Simulation summary

- trigonal Au2Cu in P-3m1, #164: GGA-PBE unit-cell edge length a 2.894 Å, cell parameter along the c axis 6.694 Å, ρ 15.65 g cm⁻³, average nearest-neighbor distance 2.685 Å, d_min(Au–first shell) 2.685 Å, maximum first-shell Au–neighbour separation r_max 2.998 Å
- tetragonal Fe in I4/mmm, #139, +2% (001) biaxial strain: SCAN DOS within ~0.4 eV of EF 1.170 states/eV per atom, highest spin moment of any atom 2.446 μ_B; vs observed: unstrained Fe (γ (fcc)): ordered moment = 0.7 μB (for Fe, precipitates in fcc copper, 1.5-4.6 K, neutron diffraction)
- Ti4NbN5 in C2/m, +2% biaxial strain in the (010) plane: GFN1-xTB (tight binding) cell volume per atom 8.8 Å³/atom
- hexagonal AlCu in P-6m2, #187, +0.8% (0001) biaxial strain: vdW-DF2 softest optical mode frequency at q = 0 (negative if unstable) 143.2 cm^-1
- CsCl-type CsAu, -2.4% uniaxial deformation along [001]: GGA-PBE hole effective mass mh* harmonically averaged over directions 0.222 mₑ, strain energy per atom 1.204 meV atom⁻¹, uniaxial tensile stress (negative in compression) -0.381 GPa
- cubic TmYAg2 in Fm-3m, #225: PW91 DOS within ~0.2 eV of EF 3.514 states/eV per atom, Fermi velocity averaged over the Fermi surface 1.073 10⁵ m/s, spin polarization near the Fermi level -81.43 %, highest spin moment of any atom 1.278 μ_B
- rhombohedral Eu4ZrAl15 in R-3m, #166: PBE+U magnetic moment 0.00 μB per atom
- tetragonal FePt2Ni in P4/mmm, #123, +3% (110) biaxial strain: MACE-MPA-0 (machine-learned potential) strain energy per atom 27.41 meV atom⁻¹, mean in-plane normal stress in the tension-positive convention 10.52 GPa
- Al2AsSb in Pmn21, -3% uniaxial strain along [010]: GLLB-SC hole effective mass mh* harmonically averaged over directions 0.338 mₑ
- monoclinic NaCuI2O6 in Pc, #7: GGA-PBEsol (remark: doubtful) hole effective mass mh* harmonically averaged over directions 3.837 mₑ
- rhombohedral HgSbSe2 in R-3m, #166: rVV10 DOS within ~0.2 eV of EF 0.516 states/eV per atom, Fermi velocity averaged over the Fermi surface 6.669 10⁵ m/s
- monoclinic Ta2WMo3C6 in Cm, #8: GGA-PBEsol DOS within ~0.4 eV of EF 0.462 states/eV per atom
- monoclinic GeSi5N8 in Pm, #6, -0.75% uniaxial deformation along [001]: GGA-PBE strain energy per atom 0.595 meV atom⁻¹, uniaxial tensile stress (negative in compression) -2.214 GPa
- trigonal GeBi2Sb2S7 in P3m1, #156: rev-vdW-DF2 enthalpy of formation -0.40 eV atom⁻¹
- tetragonal PdNiGe in P4/nmm, #129: GGA-PBEsol enthalpy of formation -0.51 eV atom⁻¹
- ε-W2C, biaxially strained by -2.25% in the (0001) plane, cell otherwise fixed: optB86b-vdW DOS within ~0.2 eV of EF 0.569 states/eV per atom, strain energy per atom 33.42 meV atom⁻¹, mean in-plane normal stress in the tension-positive convention -19.74 GPa